When an N atom (bonded to 3 H, and to Ti of the surface) of intact adsorbed NH3 on TiN(100) (clean surface) (coverage 0.86 per nm²) is calculated with RPBE ΔSCF on r²SCAN+rVV10 geometries (remark: not checked against measurements), the shift in N 1s core ionisation energy (binding energy plus adsorbate-free surface work function) relative to nitrogen attached to 3 H in NH3 gas is -2.23 eV.
We ran PBEsol on r²SCAN+rVV10 geometries on substitutional gadolinium at the Hf site in the 180° polarization domain wall lying on (010) in Pca2_1 HfO2 (with the tetragonal pattern kept and the polar layers in register, charge -1, defect at (0, 0, 0) of the non-polar parent's cell, one defect per 53 Å² of wall) (remark: not checked against measurements; uncorrected for its images' field, which can attract the wall) and found that its defect–domain-wall binding energy (positive = attractive) is 0.055 eV and its abs(ΔE) between the two domains is 0.001 eV.
When H3O⁺-mediated Ga–As bond hydrolysis in Ga(OH)2(H2O)–AsH2 (GaAs cluster model) in aqueous solution (no further explicit waters, etchant at 1 mol/L, hydrolysis) is calculated with ωB97M-V/C-PCM//B3LYP-D4 (remark: this method missed its lab check; includes the metal's uptake of water; the metal may hold too few waters; with so few waters the separated reactants lie too high, so the etchant seems too reactive), the ΔG of the reactant complex vs. separated reactants (25 °C) is -78.2 kJ/mol, the ΔG(TS1) vs. separated reactants (H transfer, 25 °C) is 13.0 kJ/mol, the G_rel of the intermediate (bond retained, no new ligand but H₂O on the metal, T = 25 °C, isolated reactants as zero) is -32.9 kJ/mol, the ΔG_TS2 relative to the free reactants (Ga-As breaking, T = 25 °C) is -31.7 kJ/mol and the Gibbs free energy of the product complex relative to the separated reactants at 25 °C is -31.4 kJ/mol.
We ran ωB97M-V//ωB97X-D3(BJ) on gaseous BH(CO) (name: carbonylhydridoboron) (remark: the singlet is spin-contaminated, so the true gap is probably about twice this) and found that its S–T gap E_singlet − E_triplet (without ZPVE) is 0.38 eV.
We ran r²SCAN + T-matrix and Boltzmann transport on S on As's site in zinc-blende InAs [F-43m] (charge +1, no free-carrier scattering, 1e20 defects/cm³) (remark: this method missed its lab check on dopants that give free carriers; the defect's scattering is probably a little low; the host's gap nearly or wholly closes in this functional) and found that its mean phonon-defect scattering rate at 0.5 THz (force-constant perturbation only) is 0.0050 ns⁻¹, its mean phonon-defect scattering rate at 1 THz (force-constant perturbation only) is 0.35 ns⁻¹, its mean phonon-defect scattering rate at 1.5 THz (force-constant perturbation only) is 8.2 ns⁻¹ and its mean phonon-defect scattering rate at 2 THz (force-constant perturbation only) is 7.7 ns⁻¹.
When the Σ11 (113)[1-10] symmetric tilt grain boundary in fcc Au is calculated with DFT (r2SCAN) (remark: not checked against measurements), the work of separation is 2.00 J/m^2.
We ran rev-vdW-DF2 on B–hfac bond cleavage on Rh(211) (BOC(CF3)(CHC(CF3)(O))* → hfac* + B*) (hfac: hexafluoroacetylacetonate) (remark: this method missed its lab check; the barrier may be too low, as DFT didn't follow the whole path) and found that its E_TS − E_IS, with the adsorbed reactant as initial state is 1.45 eV.
When the gas-phase dissociative electron attachment e⁻ + iPr → CMe2 + H⁻ (parent molecule: isopropyl radical) is calculated with CCSD(T)//ωB97X-D3(BJ) (remark: not checked against measurements; a ground state's spin is unsure), the thermochemical reaction threshold ΔE(0 K) is 3.66 eV.
We ran rev-vdW-DF2 on the SiHI2/NiSi(111) adsorption system (Ni/Si-terminated, precovered with 2.6 Si atoms nm⁻²) (1.16 nm² cell) (remark: this method missed its lab check on clean surfaces) and found that its E_form (ref. HI(g), SiH4(g), H2(g)) is -2.33 eV.
When the reaction [C6H5S]* + Hf(NMe2)4 → NMe2* + [C6H5S]Hf(NMe2)3 (Hf(NMe2)4 = tetrakis(dimethylamido)hafnium) at a full inhibitor layer of benzenethiol (bound by PhSH + OH* → C6H5S* + H2O; 4.2 per nm²) on a-HfO2 with an OH site density of 6.7 sites/nm² (1.19 nm² cell, gas at 10 Pa) is calculated with transition-state theory on optB88-vdW//r²SCAN+rVV10 (remark: not checked against measurements; from a constrained structure, not a true saddle; one patch of a glass that a learned potential made; with estimated vibrations), the log10 of net reaction events per site per second at 150 °C, disregarding competing reactions is -26.5, the log10 of net reaction events per site per second at 250 °C, disregarding competing reactions is -22.9 and the log10 of net reaction events per site per second at 350 °C, disregarding competing reactions is -20.5.
We ran TASK on V_N near the Si3N4/GaN interface on the polar faces of GaN (1.4 Å into the amorphous Si3N4 from interface 2, the N face, (000-1), of GaN against Si3N4, at a site bonded to 3 Si) (remark: one site in one model; not converged with the cell's size; the same calculation in HSE06 missed its lab check) and found that its defect effective U parameter centered on charge state 0 is -1.20 eV.
When Si on Ru's site at the antiphase boundary on (110) in RuAl [No. 221] (with a shift of 1/2[1-11], after sliding sideways from the ideal structure) is calculated with DFT (r2SCAN) (remark: not checked against measurements; the reference site may not be converged), the ΔE_seg (site adjacent to the fault plane, nearest position, negative = segregation favored) is -0.143 eV.
We ran rev-vdW-DF2//r²SCAN+rVV10 on GeH4/Si(100)-(2×1)-H (one H bonded to each dimer atom) (coverage 0.85 per nm², intact) (remark: not checked against measurements) and found that its adsorption energy, defined as E(adsorbate/surface) − E(surface) − E(free adsorbate) is -0.19 eV.
When wurtzite Zn0.67Mg0.33O with Ga on 12.5% of the cation sites and compensating vacancies on 6.25% of the cation sites (stress-free, one quasi-random Zn23Mg16Ga6O48 cell) is calculated with DFT (r2SCAN) (remark: the same calculation in r2SCAN+rVV10 missed its lab check), the ε∞ (E ⊥ c) is 3.47 and the optical dielectric constant along the c-axis is 3.53.
When a Mo atom (in C5MoO5; bonded to 5 C, and to 2 Ge of the surface) of reacted Mo(CO)6 (split into C5MoO5 (on Ge) and CO (on Ge)) on bare Ge(100) in the p(2×2) buckled-dimer reconstruction (coverage 0.78 per nm²) is calculated with r²SCAN ΔSCF on r²SCAN+rVV10 geometries (remark: not checked against measurements; other products may be lower; less sure for a transition metal in a compound), the core-level Mo 3d5/2 binding-energy shift (relative to Mo bonded to 6 C in gaseous hexacarbonylmolybdenum) is -1.77 eV, the initial-state part of the Mo 3d5/2 shift (relative to Mo bonded to 6 C in gaseous hexacarbonylmolybdenum) is 0.15 eV and the final-state (screening) part of the Mo 3d5/2 shift (relative to Mo bonded to 6 C in gaseous hexacarbonylmolybdenum) is -1.92 eV.
When an unsupported (100) nanosheet comprising 6 cationic layers of m-ZrO2 (P21/c) (with 1 H2O taken up on each face per 28 Å² cell) is calculated with r²SCAN+rVV10 (remark: not checked against measurements), the average bond length of surface OH bridging 2 metal atoms is 2.12 Å and the mean QTAIM charge of surface OH with 2 nearest-neighbour cations is -0.67 e.
We ran r²SCAN+rVV10//rev-vdW-DF2 on an adsorbed layer of CH2CHCH2 on Si-terminated CoSi2(111) (1.12 nm² cell) (remark: not checked against measurements; the surface itself rearranges; the thin slab's top layer has slid) and found that its average formation energy per adsorbate at a coverage of 4.5 nm⁻², relative to gas-phase CH4 and H2 is 2.85 eV, its average formation energy per adsorbate at a coverage of 5.4 nm⁻², relative to gas-phase CH4 and H2 is 2.92 eV, its average formation energy per adsorbate at a coverage of 6.3 nm⁻², relative to gas-phase CH4 and H2 is 2.99 eV and its average formation energy per adsorbate at a coverage of 8.1 nm⁻², relative to gas-phase CH4 and H2 is 3.18 eV.
We ran r²SCAN ΔSCF on r²SCAN+rVV10 geometries on a B atom (in BH3; bonded to 3 H, and to O and Mo of the surface) of reacted B2H6 (split into B2H5 (on Mo and O) and H (on Mo)) on Mo(110) with one threefold-site O atom per two top-layer Mo atoms (2×1 periodicity) (coverage 0.89 per nm²) (remark: not checked against measurements; other products may be lower) and found that its B 1s core-level shift (CLS) referenced to B with 4 H and one B as neighbors in the free B2H6 molecule, with the surface's pre-adsorption work function added is -1.83 eV, its initial-state term of ΔE_B(B 1s) relative to B bonded to 4 H and B in gaseous B2H6 (adsorbate-free work function φ added to the surface E_B) is 1.27 eV and its screening contribution to the B 1s binding energy shift with respect to B bound to 4 H and B in gaseous B2H6 (adsorbate-free surface work function added) is -3.10 eV.
When Y-doped wurtzite AlN (8.33% of cations replaced), dopants in full columns along [0001] (stress-free, Al44Y4N48 cell) is calculated with hybrid DFT (HSE06) (remark: the same calculation in r2SCAN+rVV10 missed its lab check), the ε∞ (E ⊥ c) is 4.37 and the optical dielectric constant along the c-axis is 4.46.
We ran PBE0-D3(BJ)/SMD//B3LYP-D4 on the cleavage of the Si–O bond by H2O2 (O–O bond retained) in water for the Si(OSiH3)2F-OSiH3 cluster model of SiO2 (3 further explicit waters, etchant at 1 mol/L, associative path) (remark: this method missed its lab check) and found that its ΔG of the reactant complex vs. separated reactants (25 °C) is 34.0 kJ/mol, its relative Gibbs energy of intermediate 1 (adduct, 25 °C, separated reactants = 0) is 59.8 kJ/mol, its free energy of the hydrogen-transfer transition state TS2 with respect to the isolated reactants at 25 °C is 76.3 kJ/mol, its Gibbs free energy change from the separated reactants to the second intermediate, an adduct, at 25 °C is 76.8 kJ/mol, its ΔG(TS3, Si–O cleavage) vs. separated reactants at 25 °C is 85.3 kJ/mol and its Gibbs free energy of the product complex relative to the separated reactants at 25 °C is 59.0 kJ/mol.
When the gas-phase dissociative electron attachment e⁻ + 1,3,5-C6H3F3 → C6H3F2 (SMILES Fc1c[c]cc(F)c1) + F⁻ (parent molecule: 1,3,5-trifluorobenzene) is calculated with ωB97M-V//ωB97X-D3(BJ) (remark: not checked against measurements), the thermochemical reaction threshold ΔE(0 K) is 2.15 eV.
When Gd,F-codoped polar orthorhombic Hf0.5Zr0.5O2 (Pca2₁) with Gd on 6.25% of cation sites and F on 3.12% of anion sites (stress-free, one quasi-random Hf15Zr15Gd2O62F2 cell, uniform polarization reversal through the tetragonal structure) is calculated with DFT (LDA) (remark: not checked against measurements), the ferroelectric switching energy barrier is 54.6 meV per formula unit, the energy difference between the reversed and initial states at fixed dopant positions is 13.2 meV per formula unit and the c-axis spontaneous polarization, half the polarization change on switching is 52.5 μC cm⁻².
We ran r²SCAN+rVV10 on one Ne atom in hydrogenated amorphous carbon (a-C:H) with 36% H (modelled as C96H54) (at one cell's bottleneck, in a ring of 26 C atoms, centred 1.43 Å from the nearest atom of the undisturbed glass, closest contact Ne to H 1.92 Å) (remark: not checked against measurements; the glass is a bond-switching model) and found that its E_a for permeation (highest transition state on the easiest route through the glass vs. the free gas) is 0.95 eV, its diffusion barrier (highest point on the lowest-barrier path through the glass, relative to the lowest-energy site) is 1.09 eV and its zero-point energy correction to the permeation barrier is 0.04 eV.
When perovskite-phase SrTiO3 with 1 aluminum substituted for titanium and 1 hydrogen interstitial for every 4 formula units (lowest arrangement found, stress-free, space group P1, pseudocubic axes a ≤ b ≤ c, single domain at 0 K and fixed strain) is calculated with DFT-PBEsol (remark: the same calculation in r2SCAN+rVV10 missed its lab check; the cell is polar, so this may be a frozen ferroelectric's response; omits the quantum motion that keeps real SrTiO3 non-polar), the minimum eigenvalue of the total (electronic + ionic) dielectric tensor is 47.2, the intermediate principal static relative permittivity is 63.7 and the maximum static dielectric eigenvalue ε_max is 186.
When the conversion of cyclo[C(CH2CH3)(SiH)CHCHCHCH](ads) to EtCp(ads) and SiH(ads) on δ-Ni2Si(100) terminated by nickel (cell setting b < a < c) is calculated with rev-vdW-DF2, the C-Si separation at the saddle point for the dissociating bond is 2.67 Å, the ν‡ (magnitude of the imaginary frequency, fixed slab) is 203 1/cm, the Bader charge on the adsorbate in the transition state (net) is 0.14 e and the E_ZPE(TS) − E_ZPE(IS) is 0.00 eV.
When an O atom (bonded to 3 Al at 1.81 to 1.85 Å; 2.6 Å from the defect's centre; 5.0 Å into the amorphous Al2O3 from the interface at the Ga face (0001) of GaN) at an O vacancy (charge +2; 3.6 Å into the amorphous Al2O3 from the interface at the Ga face (0001) of GaN) in a stack of Al2O3-on-GaN heterostructure with (0001) substrate orientation is calculated with PBEsol ΔSCF on HSE06 geometries (remark: atoms' shifts narrowly missed their lab check; one small model of the interface; the glass has partly ordered; includes a wider rearrangement of the stack), the XPS binding-energy shift of O 1s from the same atom's defect-free value is 1.30 eV, the O 1s chemical shift due to initial-state effects, relative to the same atom in the defect-free system is 1.33 eV and the final-state term of ΔE_B(O 1s) relative to the same atom in the defect-free model is -0.03 eV.
We ran DFT (r2SCAN) on a Zn atom (bonded to 4 O; 2.54 Å from the defect) at interstitial H (charge -1; as a hydroxyl; nearest metals Zn at 2.5 Å, Zn at 2.5 Å, Zn at 2.5 Å, Ga at 3.2 Å and Ga at 3.2 Å) in amorphous In-Ga-Zn oxide (In:Ga:Zn = 1:2:1) (remark: such values missed their lab check; a learned potential made the glass; metals trap two of the electrons, and in HSE06 such forms are almost never as stable as charge +1; includes a lasting rearrangement of the glass) and found that its C_Q(⁶⁷Zn) is -33.3 MHz and its EFG tensor asymmetry is 0.24.
When Si–N bond cleavage by aqueous OH⁻ in the silicon nitride cluster model Si(NH2)2(OH)-N(SiH3)2 (3 further explicit waters, etchant at 1 mol/L, an alternative to the lowest path found, associative path) is calculated with r²SCAN-D4/SMD//B3LYP-D4 (remark: this method missed its lab check; ωB97M-V's Si-N barriers are far below those from measured etch rates), the free energy of activation ΔG_act (25 °C, max. rise from reactants or any prior minimum) is 60.3 kJ/mol.
We ran r²SCAN ΔSCF on HSE06 geometries on a Si atom (bonded to 4 O at 1.61 to 1.63 Å; 1.1 Å into the amorphous SiO2 from the interface) in a stack of SiO2 on Si(001) under 1.5% biaxial tension (remark: atoms' shifts narrowly missed their lab check; one small model of the interface; the frozen core made Si's shifts 12% too large in test molecules; includes this model's interface dipole) and found that its ΔE_B(Si 2p) referenced to the average line position inside the silicon is 3.86 eV.
We ran r²SCAN on r²SCAN+rVV10 geometries on fluorinated bixbyite Y2O3(111), with 9.3 F per nm² (remark: one of several forms of this termination) and found that its electronic contribution to the out-of-plane dielectric constant at a thin slab's midplane is 3.9.
When an added Cl atom (bonded to 3 Ti at 2.43 to 2.56 Å and 3 Zr at 2.52 to 3.10 Å; 1.6 Å into the orthorhombic Hf0.5Zr0.5O2 from the electrode's outer plane that the polarization points away from) at Cl on O's site (1.6 Å into the orthorhombic Hf0.5Zr0.5O2 from the electrode's outer plane that the polarization points away from) in a stack of TiN(111)/Hf0.5Zr0.5O2 (orthorhombic)/TiN(111) + 5.6 O/nm² is calculated with DFT (r2SCAN) (remark: one small model of the interface; the oxide has a head-to-head domain wall), the ground-state QTAIM charge of Cl is -0.82 e and the core-hole-induced increase in on-site electron occupation for bands within about 1 eV of E_F is 0.05.
We ran HSE06 ΔSCF on r²SCAN+rVV10 geometries on a Zr atom (in Cl3Zr; bonded to 3 Cl, and to O of the surface) of reacted ZrCl4 (split into Cl3Zr (on O) and Cl (on Si)) on amorphous SiO2 with 4.1 Si-CH3 per nm² (coverage 0.69 per nm²) (remark: not checked against measurements; one small patch, and a learned potential made the glass; other products may be lower; less sure for a transition metal in a compound) and found that its ΔBE(Zr 3d5/2) vs. gas-phase ZrCl4 (reference Zr bonded to 4 Cl) is -1.46 eV.